We ran CCSD(T)//ωB97X-D3(BJ) on the gas-phase ion-pair formation e⁻ + Rh(NMe2)2 → Rh(NMe2)⁻ + NMe2⁺ (rearranged) + e⁻ (remark: not checked against measurements) and found that its thermodynamic threshold energy at 0 K is 7.90 eV. We ran HSE on the complex formed by a substitutional Nb impurity at the Hf site and a substitutional Sn impurity at the Hf site in baddeleyite-type hafnium dioxide (charge 0, spin 1/2, about C1 symmetry, nucleus: Sn with 7 O at 2.03 to 2.36 Å, part of the defect, 3.4 Å from the atom with the most spin) (remark: the isotropic part lacks core polarization) and found that its principal ¹¹⁹Sn hyperfine coupling constant of smallest magnitude is -1188 MHz, its intermediate-magnitude principal value of the ¹¹⁹Sn hyperfine tensor is -1190 MHz and its tin-119 hyperfine tensor eigenvalue with the largest absolute value is -1220 MHz. We ran r2SCAN+rVV10 on polar orthorhombic (Pca21) ZrO2 with Be on 3.12% of the cation sites and compensating vacancies on 1.56% of the O sites (biaxially strained (-2%) (001) film, single Zr31BeO63 SQS, coherent polarization reversal through the tetragonal structure) (remark: not checked against measurements; the path passes a structure below both polar states) and found that its ΔEsw (switching barrier) is 21.3 meV per formula unit. When the reaction CCHCHC* → CHCHC* + C* on Rh(100) is calculated with rev-vdW-DF2, the breaking C–C bond length in the transition state is 1.78 Å, the modulus of the imaginary harmonic frequency of the transition structure on a rigid slab is 279 cm^-1, the q_Bader(ads) at the TS is -0.79 e and the zero-point energy correction to the forward activation energy is -0.06 eV. When the complex formed by a substitutional As impurity at the Si site and a substitutional N impurity at the C site in 4H-silicon carbide in P63mc (lowest-energy structure taken separately for each charge) is calculated with DD-r2SCAN (remark: the pair may not be bound; not checked against measurements), the defect relaxation volume in charge state +2 at EF = E_VBM is -0.3 Å^3, the ΔV_rel (q = +2, EF = EC) is 0.6 Å^3, the ∂E^f/∂ε_biax, (001) plane, tensile ε > 0, q = +2, EF = VBM is -63 meV/%, the rate of change of the formation energy with uniaxial-stress tensile strain along [100], q = +2, Fermi energy at the valence band edge, lowest value over orientations is -27 meV/% and the max ∂E_form/∂ε for [100] uniaxial stress, tension positive, maximum taken over orientations, charge state q = +2, εF = VBM is -22 meV/%. We ran optB88-vdW//rev-vdW-DF2 on CF2O(ads) → CFO(ads) + F(ads) on the Ir(100) surface (remark: not checked against measurements) and found that its reaction energy relative to isolated adsorbed species, without coadsorbate interactions is -0.90 eV. We ran r²SCAN on Al on Si's site with added H near the interface of nitrided SiO2 on the polar faces of 4H-SiC (0.5 Å into the 4H-SiC from interface 1 (4H-SiC Si face (0001), SiO2 nitrided)) (remark: one site in one model; its depth differs with its charge; not checked against measurements) and found that its defect passivation energy (products minus reactants) for a molecular H2 reservoir, with EF midway between the VBM and CBM of 4H-SiC is -0.60 eV. When Sc-V co-doped m-HfO2 (P21/c), 6.25 cat% Sc and 6.25 cat% V (0 GPa, Hf28Sc2V2O64 quasirandom supercell, single configuration) is calculated with r2SCAN+rVV10, the monoclinic cell angle is 98.9 degrees and the average volume per cation is 34.00 Å^3. We ran ωB97X-D3(BJ) on gaseous ScCl2(OSiMe3) (name: dichloro(trimethylsiloxo)scandium) and found that its zero point energy (ZPE) is 3.222 eV. We ran r2SCAN+rVV10 on the reaction H2(g) + C2H5* → H* + C2H6(g) (exchange with a surface group; the molecule's H atom bonds to the surface group's C atom, and the rest of the molecule stays on the surface) at a surface In atom on otherwise bare InN(10-10) (adjacent N-H group, surface supercell of 1.61 nm²) and found that its zero-point correction to Ea from the adsorbed state is -0.02 eV, its ZPE(TS) − ZPE(separated reactants) is 0.07 eV, its zero-point energy correction to the adsorption energy before reaction is 0.09 eV and its change in the reaction energy on including ZPE, for separated reactants going to separated products is 0.16 eV. We ran r2SCAN+rVV10//rev-vdW-DF2 on the reaction Ni(CH3N(CH3)CH2C(CH3)O)* → Ni* + CH3N(CH3)CH2C(CH3)O* on Ni/Si-terminated NiSi(010) (axes b < a < c) (remark: this method puts whole depositions too far uphill) and found that its reaction energy relative to isolated adsorbed species, without coadsorbate interactions is -0.26 eV. We ran r²SCAN on a Ga atom (neighbours O at 1.82, 1.82, 1.86 and 1.91 Å; nearest metal Ga at 2.99 Å; 4.97 Å from the defect) at an O vacancy holding one H (charge 0; as H on metal; the missing O was bonded to 1 Ga and 2 Zn; nearest metals Zn at 1.6 Å, Ga at 1.9 Å, Zn at 1.9 Å, Ga at 3.3 Å and Ga at 3.4 Å) in amorphous Ga-Zn oxide (Ga:Zn = 1:1) (remark: not checked against measurements; a learned potential made the glass; this method's Ga and In couplings were 30 to 70% too small in two measured radicals; the isotropic part lacks core polarization; this form is never the stable one in HSE06) and found that its a_iso for ⁶⁹Ga is 118 MHz, its gallium-69 principal hyperfine value of least magnitude is 113 MHz, its ⁶⁹Ga hyperfine principal value (intermediate in magnitude) is 114 MHz and its largest-magnitude principal value of the ⁶⁹Ga hyperfine tensor is 129 MHz. When the etch step (*N)2SiF2 + CHF3(g) → (*N)SiF3 + *N(CHF2) (CHF3 breaking the Si-N back bond; once the site has reacted with 1 HF; the site also has a dative bond to *NH2) on β-Si3N4(0001) with 6.0 NH2 and 6.0 NH per nm² (1.50 nm² cell) is calculated with r2SCAN+rVV10 (remark: so low a frequency is only rough), the TS imag. freq. (lower limit) is 188 cm^-1. We ran HISS on O interstitial close to the Si(001)/HfO2 interface (0.5 Å into the amorphous HfO2 from interface 1, the upper (001) face of Si against HfO2, bonded to 1 Hf + 2 Si at charge 0, bonded to 1 Hf + 1 Si at charge -2, Fermi level at the VBM of Si, against O2 molecules) (remark: one site in one model; includes a wider rearrangement of the stack; not converged with the cell's size; not checked against measurements) and found that its E_form(q = -2) is -0.66 eV. When an O atom (in HO2; bonded to H and O, and to Ti of the surface; donating an H bond to O) of the adsorbed product of the step OH* + H2O2 → OOH* + H2O on hydroxylated anatase TiO2(001) at a terminal OH coverage of 4.7 nm⁻² (0.78 nm⁻² coverage) is calculated with HSE06 ΔSCF on r2SCAN+rVV10 geometries (remark: the real surface's full reconstruction is left out; the product may have lower forms; less sure, as electrons probably drifted into a level that the hole pulls down), the O 1s core-level binding energy (CLBE, from the surface's pre-adsorption vacuum level, aligned to one measured peak) is 539.30 eV and the ΔEB(O 1s) relative to the substrate line is 3.54 eV. We ran GGA-PBEsol on the band of the bend of CH bonded to two C and Ir (mixed with the skeletal bend at CH bonded to two C and Ir; rock of CH2 bonded to two C; the 5th highest in wavenumber of 5 such; one mode per cell) at the reacting site after the step O-H* + Ir(MeCp)(chd) → O-Ir(chd)* + MeCpH (chd = 1,3-cyclohexadiene) on hydroxylated (101) face of α-cristobalite SiO2 with 4.9 OH nm⁻² present as single silanols (simulation cell of 1.6 nm²) (remark: such values missed their lab check in r2SCAN+rVV10; the product may have lower forms) and found that its harmonic vibrational frequency is 819 cm^-1. We ran r2SCAN+rVV10 on initially bare Nb(110), after adsorbing 9.8 O per nm² (0.92 nm² cell) (remark: from a provisional projection) and found that its mean ICOHP per O–Nb bond, added O with 3 Nb neighbours is -4.40 eV and its mean ICOBI per O–Nb bond, added O with 3 Nb neighbors is 0.58. When cubic diamond (Fd-3m) with 1.56% substitution of C by Te (dopant density 2.8×10²¹ cm⁻³) (periodically repeated neutral impurity with 3m point symmetry, at the pure host's r2SCAN lattice constants, SOC not included) is calculated with HSE06 on r2SCAN geometries (remark: not checked against measurements), the calculated undoped host band gap is 5.295 eV. When interstitial H next to interstitial H in zinc-blende ZnS in F-43m (charge 0, D2d symmetry) is calculated with r²SCAN, the bond length r(H–H) in the defect center (64-site supercell, one k point) is 0.742 Å and the total spin magnetic moment is 0 Bohr magnetons. When the reaction B-O + HBr → B-Br + H-O of one molecule with one B-O bond in borophosphosilicate glass with three B and two P to 14 Si (modelled as Si28B6P4O75) (at one 1.38 Å bond picked for a low transition state, with the attacked B bonded to 3 O, and the leaving O to 1 B and 1 Si at an angle of 127° to the bond) is calculated with r2SCAN+rVV10 (remark: this method missed its lab check on reaction energies; the glass is a bond-switching model), the overall reaction energy from the free gas molecule and guest-free glass to the product (negative if downhill) is 0.05 eV. We ran harmonic transition-state theory on RPBE//rev-vdW-DF2 on the reaction Ru(Me-amd)2(CO)2* → Ru(CH3NC(CH3)NCH2)(Me-amd)(CO)2* + H* on Ru(0001) precovered with 5.7 NH per nm² (1.59 nm² cell, Me-amd: N,N'-dimethylacetamidinate) (remark: may be too fast, as any rise to the separated fragments isn't counted) and found that its log10 of the reactive sticking coefficient at 300 °C, neglecting site blocking by the layer is -24.9. We ran ωB97M-V/SMD//B3LYP-D4 on the aqueous cleavage of the Si-O bond of Si(OSiH3)F2-OSiH3 (a cluster model of SiO2) by NH2OH (by its O) (3 further explicit waters, etchant at 1 mol/L, associative path) (remark: this method missed its lab check) and found that its Gibbs free energy barrier at 25 °C (largest rise from the reactants or any preceding minimum) is 49.5 kJ mol⁻¹. When an O atom (neighbours Ga at 1.83 Å (which has 4 O), Ga at 1.88 Å (4 O), Ga at 1.92 Å (4 O); 2.42 Å from the defect) at an O vacancy (charge +2; the missing O was bonded to 3 Ga; nearest metals Ga at 2.2 Å, Ga at 2.6 Å, Ga at 2.9 Å, Ga at 3.1 Å and Ga at 3.1 Å) in amorphous In-Ga oxide (In:Ga = 1:5) is calculated with r²SCAN (remark: such values missed their lab check; a learned potential made the glass), the nuclear quadrupole coupling constant C_Q of ¹⁷O is 6.31 MHz and the asymmetry ηQ of the quadrupole coupling tensor is 0.43. We ran RPBE on near-interface O vacancy in GeO2/Ge(001) (5.1 Å into the amorphous GeO2 from interface 2, total charge 0, reaction: Ge-Ge + a free H atom → Ge• + H-Ge, or a bridge of H) (remark: one path at one site in one model; may include a change elsewhere in the stack; not checked against measurements) and found that its E_final (ref. neutral site + isolated H atom) is -2.05 eV. When the complex formed by Al at a substitutional site and Te at a substitutional site in diamond cubic silicon (charge 0, spin 1/2, about C3v symmetry, nucleus: Si with 3 Si at 2.34 Å and 1 Te at 2.62 Å, with the most spin, mean of 3 alike) is calculated with DD-PBE0 on HSE06 geometries (remark: the cell is far too small for this state; the isotropic part lacks core polarization), the isotropic HFCC of ²⁹Si is -9.11 MHz and the anisotropic ²⁹Si hyperfine constant b (A∥ = a + 2b) is -8.30 MHz. We ran HISS on Cu on B's site in BN in F-43m (net spin 2 μB at charge 0 and 1 μB at charge -1, in a metastable form at charge 0) (remark: such values missed their lab check) and found that its energy released on relaxing charge state 0 from the equilibrium geometry of charge state -1 to its own is 0.41 eV, its Huang–Rhys factor in charge state 0, starting from the geometry of charge state -1 is 4.8, its effective vibrational energy ħΩ of the charge 0 state along the 0/-1 configuration coordinate is 67 meV, its energy released on relaxing charge state -1 from the equilibrium geometry of charge state 0 to its own is 0.45 eV, its Huang–Rhys factor in charge state -1, starting from the geometry of charge state 0 is 5.1 and its effective vibrational energy ħΩ of the charge -1 state along the 0/-1 configuration coordinate is 71 meV. We ran harmonic transition-state theory on r2SCAN+rVV10//rev-vdW-DF2 on the reaction AlCl3* → AlCl2* + Cl* on Al-terminated θ-CuAl2(001) precovered with 3.8 (Cp) per nm² (A = 1.83 nm²) (remark: the same calculation in rev-vdW-DF2 missed its lab check on clean surfaces' barriers; the surface itself rearranges; the layer rearranges into a higher form than its reference, and a lower one may exist; the search may have missed a lower arrangement of the layer; any barrier to entering the layer is left out; only an estimate, as no saddle converged; may be too fast, as any rise to the separated fragments isn't counted) and found that its log10 of the reactive sticking coefficient at 300 °C, neglecting site blocking by the layer is -6.2. When O-deficient t-Hf0.5Zr0.5O2 (P42/nmc) with 3.12% of O sites vacant and uncompensated (in-plane lattice fixed to the polar phase's (001) plane at -2% biaxial strain, most stable orientation of this phase, one Hf16Zr16O62 special quasirandom structure) is calculated with DFT-LDA (remark: the same calculation in r2SCAN+rVV10 missed its lab check), the mean static k value at fixed strain is 46.5, the static relative permittivity perpendicular to the film (constant strain, fourfold axis normal to the film) is 19.3, the lowest eigenvalue of the clamped static dielectric tensor is 19.3, the intermediate principal value of the clamped static dielectric tensor is 53.8 and the maximum principal value of the clamped static dielectric tensor (constant strain) is 66.5. We ran rev-vdW-DF2 on a vertically stacked bilayer of PtSSe over PtS2 (PtSSe ordered Se-Pt-S from below) in AbC CbA stacking (stacking order: bottom → top, anions: uppercase, in-plane lattices: strained to match) (remark: not checked against measurements; sensitive to the choice of valence shells) and found that its ΔE vs. AbC AcB stacking is 112.39 meV per unit cell and its interlayer distance between facing atomic planes is 3.709 Å. When Sb at the Σ19 (116)[1-10] symmetric tilt grain boundary in bcc Mo (solute on the Mo site 1.6 Å away from the interface plane, boundary area of 0.61 nm² per solute atom) is calculated with r²SCAN (remark: this method missed its lab check), the dopant or impurity segregation energy, bulk Mo substitutional site as zero (negative if trapped) is -1.21 eV. When gaseous CdI (name: cadmium monoiodide) is calculated with binary-encounter-Bethe (BEB) theory on G0W0 levels//ωB97X-D3(BJ) (remark: not checked against measurements), the σ_ion (total, electron impact, 70 eV) is 10.7 Å², the σ_ion (total, electron impact, 100 eV) is 9.94 Å², the σ_ion (total, electron impact, 200 eV) is 7.61 Å², the σ_ion (total, electron impact, 500 eV) is 4.45 Å² and the σ_ion (total, electron impact, 1000 eV) is 2.71 Å². When a surface Zr atom (bonded to 6 O, and to N of the adsorbate; 1.0 Å below the adsorbate-free surface's top heavy atom) beside the adsorbed product of the step O-H* + Zr(NEtMe)4 → O-Zr(NEtMe)3* + HNEtMe on hydroxyl-covered monoclinic ZrO2(001) with a bridging OH density of 7.5 × 10¹⁴ cm⁻² (0.93 nm⁻² coverage) is calculated with r2SCAN ΔSCF on r2SCAN+rVV10 geometries (remark: its lab check passed, but had no case like this; its calibration, in a metal, may not carry over; the product may have lower forms; less sure for a transition metal in a compound), the Zr 3d5/2 core-level binding energy (CLBE, from the surface's pre-adsorption vacuum level, aligned to one measured peak) is 186.55 eV.